TiHf₂N₂ (R3̄m) by PET-OMAD-S (machine-learned potential) (remark: without LO-TO splitting) -> top optical phonon 569 cm⁻¹